Simulation summary

C6H7FO3 (space group No. 1), at p = 4 GPa by HSE06+D3 => computed E_g (direct) 6.877 eV, harmonic mean of the directional hole effective masses 5.122 m_0
BaNi4O8 (space group No. 166) by AM05 => net magnetic moment μ 0.14 μ_B/atom
Zn2GeSiAs4 (space group I-42m) by PBEsol => formation enthalpy -0.11 eV/atom
Sr2Au4AgSn3 (space group No. 115) by r2SCAN => volume 24.6 Å³/atom
Ba2FePtN (space group No. 123), at p = 4 GPa by PBEsol => volume 21.2 Å³/atom
FeIr2Ga3 (space group P4/mmm) by LDA => DOS near E_F (about ±0.2 eV) 0.418 states/eV per atom
SrGeZnSb2 (space group No. 36) by r2SCAN => formation enthalpy -0.41 eV/atom
C8H18P2O4 (space group No. 12) by r2SCAN+rVV10 (remark: doubtful: the cell isn't fully relaxed) => volume 9.8 Å³/atom